Computed values

PBEsol on r2SCAN+rVV10 geometries gives a free-standing (-101) film of 8 cation layers cut from monoclinic (P21/c) HfO2 (with 5 H2O taken up on each face per 35 Å² cell) (remark: the same calculation in r2SCAN+rVV10 missed its lab check) a surface energy (mean of both faces, relative to the crystal and free H2O at 0 K) of -1.0 J/m² and an energy change from the bare film (per H2O taken up, negative if favorable) of -1.071 eV. LDA on r2SCAN+rVV10 geometries predicts that a (001)-cut slab of alpha-PbO2-type SnO2 (Pbcn) with 6 cationic layers and vacuum on both sides (indexed on a 4.7 × 5.7 × 5.2 Å cell, bare) (remark: not checked against measurements) has a surface energy (mean of both faces) of 1.8 J/m², an energy relative to the bulk rutile (P42/mnm) phase of 546.7 meV per cation, an energy of the crystal that it was cut from relative to the bulk rutile (P42/mnm) phase of 36.8 meV per cation and a magnitude of the difference between its faces' vacuum levels of 0.00 eV. PBEsol on r2SCAN+rVV10 geometries predicts that an m-ZrO2 (011) slab in vacuum (P21/c, 10 cation layers) (bare) (remark: not checked against measurements) has a surface energy (mean of both faces) of 1.5 J/m², an energy relative to the bulk monoclinic (P21/c) phase of 353.1 meV per cation and a magnitude of the difference between its faces' vacuum levels of 0.00 eV. PBEsol on r2SCAN+rVV10 geometries predicts that a self-supporting (001)-cut sheet of tetragonal anatase (I41/amd) TiO2 made up of 4 layers of cations (bare) (remark: not checked against measurements) has a surface energy (mean of both faces) of 1.1 J/m² and a magnitude of the difference between its faces' vacuum levels of 0.00 eV. PBEsol on r2SCAN+rVV10 geometries predicts that a wurtzite GaN (11-20) slab model (space group P63mc, 5 cation layers, no substrate) (bare) (remark: not checked against measurements) has a surface energy (mean of both faces) of 1.9 J/m², an energy relative to the bulk wurtzite (P63mc) phase of 668.7 meV per cation and a magnitude of the difference between its faces' vacuum levels of 0.00 eV. one-shot HSE06 on r2SCAN+rVV10 orbitals and geometries gives an unsupported 14-cation-layer slab model of the (01-12) surface of α-Al2O3 (corundum, R-3c) (indexed on a 4.8 × 4.8 × 13.0 Å cell, bare) (remark: not checked against measurements) a surface energy (mean of both faces) of 1.8 J/m² and an energy relative to the bulk α (corundum, R-3c) phase of 194.9 meV per cation. one-shot HSE06 on r2SCAN+rVV10 orbitals and geometries predicts that an m-Hf0.5Zr0.5O2 (-111) slab in vacuum (P21/c, 3 cation layers) (Hf and Zr in alternate planes, with 4 H2O taken up on each face per 44 Å² cell) (remark: the same calculation in r2SCAN+rVV10 missed its lab check) has a surface energy (mean of both faces, relative to the crystal and free H2O at 0 K) of -0.3 J/m² and an energy change from the bare film (per H2O taken up, negative if favorable) of -0.950 eV. rev-vdW-DF2 gives a (331)-oriented cubic NiSi2 surface (Fm-3m, No. 225) (outer planes as cut: Si/Ni/Si/Si at depths of 0.0/0.3/0.6/1.2 Å) (remark: not checked against measurements; in this method the crystal is unstable against its neighbouring phases) a surface energy of 1.3 J/m². RPBE on rescaled PBEsol geometries gives a (331)-oriented cubic TiN surface (Fm-3m, No. 225) (unreconstructed, vicinal to N-ended (111), second lowest-energy edge termination in PBEsol at midway chemical potentials, whose least coordinated atom is N with 2 neighbours, with 0.33 more N atoms per period than the crystal and its terraces would have) (remark: not checked against measurements; a single point with large forces left, so relaxing it would change the energy; may include a rearrangement that the flat terrace's cell can't make) a surface energy (chemical potentials midway between the pure elements' limits) of 4.3 J/m². r2SCAN on r2SCAN+rVV10 geometries predicts that a freestanding (100)-oriented cubic fluorite CeO2 (Fm-3m) film 6 cation layers thick (with 3 H2O taken up on each face per 29 Å² cell) (remark: the same calculation in r2SCAN+rVV10 missed its lab check) has a surface energy (mean of both faces, relative to the crystal and free H2O at 0 K) of -0.3 J/m² and an energy change from the bare film (per H2O taken up, negative if favorable) of -1.221 eV. rev-vdW-DF2 predicts that a (10-11)-oriented hexagonal NbSi2 surface (P6422, No. 181) (outer planes as cut: Nb/NbSi/Si/Si at depths of 0.0/0.6/1.1/1.7 Å) (remark: not checked against measurements) has a surface energy (at mid-range chemical potentials) of 3.0 J/m², a surface energy (Si-poor limit) of 2.9 J/m² and a surface energy (Si-rich limit) of 3.0 J/m². optB88-vdW//rev-vdW-DF2 gives a (111)-oriented cubic RuSi surface (Pm-3m, No. 221) (outer planes as cut: Si/Ru/Si/Ru at depths of 0.0/0.8/1.7/2.5 Å) (remark: not checked against measurements) a surface energy (at mid-range chemical potentials) of 1.9 J/m². RPBE//rev-vdW-DF2 predicts that a (011)-oriented orthorhombic ZrSi2 surface (Cmcm, No. 63) (outer planes as cut: Si/Zr/Si2/Zr at depths of 0.0/0.2/0.7/1.2 Å, axes: 3.7 × 14.8 × 3.7 Å) (remark: not checked against measurements; the surface reconstructs far from this termination) has a surface energy of 1.7 J/m². RPBE//rev-vdW-DF2 gives the (112) surface of MoSi2 (I4/mmm) (outer planes as cut: Si/Si/Mo/Si at depths of 0.0/0.7/1.3/2.0 Å, axes: 3.2 × 3.2 × 7.9 Å) (remark: not checked against measurements) a surface energy (at mid-range chemical potentials) of 1.9 J/m². RPBE//rev-vdW-DF2 predicts that a (102)-oriented orthorhombic RhSi surface (Pnma, No. 62) (outer planes as cut: Rh/Si/RhSi/Si at depths of 0.0/0.6/0.9/1.3 Å, axes: 5.6 × 3.1 × 6.4 Å) (remark: not checked against measurements) has a surface energy of 1.8 J/m². one-shot HSE06 on r2SCAN+rVV10 orbitals and geometries gives a free-standing (110) film of 3 cation layers cut from zinc blende (F-43m) ZnO (indexed on a 4.5 × 4.5 × 4.5 Å cell, bare) (remark: not checked against measurements) a surface energy (mean of both faces) of 1.1 J/m², an energy relative to the bulk wurtzite (P63mc) phase of 670.8 meV per cation and an energy of the crystal that it was cut from relative to the bulk wurtzite (P63mc) phase of 22.6 meV per cation. rev-vdW-DF2 predicts that a (102)-oriented orthorhombic Ni2Si surface (Pnma, No. 62) (outer planes as cut: Ni/Si/Si/Si at depths of 0.0/0.2/0.3/0.4 Å, axes: 5.0 × 3.7 × 7.0 Å) (remark: not checked against measurements) has a surface energy (at mid-range chemical potentials) of 2.1 J/m², a surface energy (Si-poor limit) of 2.3 J/m² and a surface energy (Si-rich limit) of 1.9 J/m². r2SCAN on r2SCAN+rVV10 geometries gives a freestanding MgO thin film with (110) surfaces and 10 cation layers derived from the Fm-3m rocksalt structure (2×2 cell, with 1 × (O replaced by 2 Cl) on each face per 50 Å² cell) (remark: not checked against measurements) a surface energy (mean of both faces, relative to the crystal and free HCl and H2O at 0 K) of 1.5 J/m², an energy relative to the bulk rock salt (Fm-3m) phase and free HCl and H2O at 0 K of 230.2 meV per cation, an energy change from the bare film (per O replaced by 2 Cl, taking up HCl and giving off H2O, negative if favorable) of -3.189 eV and a magnitude of the difference between its faces' vacuum levels of 0.01 eV. RPBE on rescaled PBEsol geometries predicts that the (2 1 -1)-oriented surface of WSi2 (C11b structure, unreconstructed, vicinal to (110), third lowest-energy edge termination in PBEsol at midway chemical potentials, whose least coordinated atom is W with 5 neighbours, with 1 fewer Si atom per period than the crystal and its terraces would have) (remark: not checked against measurements) has a surface energy (chemical potentials midway between the pure elements' limits) of 2.9 J/m². r2SCAN+rVV10 on rescaled PBEsol geometries gives a (01-18)-oriented hexagonal Co surface (P63/mmc, No. 194) (unreconstructed, vicinal to (0001)) (remark: not checked against measurements) a surface energy of 2.8 J/m². As measured, Co (Fm-3m) has a mean surface energy of 2.282 J/m² (high temperature, near melting point). r2SCAN+rVV10//rev-vdW-DF2 gives a (111)-oriented orthorhombic Rh2Si surface (Pnma, No. 62) (outer planes as cut: Si/Si/Rh/Rh at depths of 0.0/0.2/0.8/1.0 Å, axes: 5.5 × 3.9 × 7.4 Å) (remark: not checked against measurements) a surface energy (at mid-range chemical potentials) of 2.6 J/m². optB88-vdW//rev-vdW-DF2 predicts that a (001)-oriented orthorhombic NiSi surface (Pnma, No. 62) (outer planes as cut: Ni/Si/Si/Ni at depths of 0.0/0.6/1.5/2.1 Å, axes: 5.2 × 3.4 × 5.6 Å) (remark: not checked against measurements) has a surface energy of 2.4 J/m². RPBE//rev-vdW-DF2 gives a (110)-oriented cubic Al3Sc surface (Pm-3m, No. 221) (outer planes as cut: AlSc/Al2/AlSc/Al2 at depths of 0.0/1.4/2.9/4.3 Å) (remark: not checked against measurements) a surface energy (at mid-range chemical potentials) of 1.4 J/m². r2SCAN+rVV10//rev-vdW-DF2 predicts that a (310)-oriented monoclinic CuAl surface (C2/m, No. 12) (outer planes as cut: Cu/Al2/Al/Cu at depths of 0.0/0.4/0.5/0.9 Å, axes: 12.1 × 4.1 × 6.9 Å) (remark: not checked against measurements) has a surface energy (at mid-range chemical potentials) of 1.8 J/m².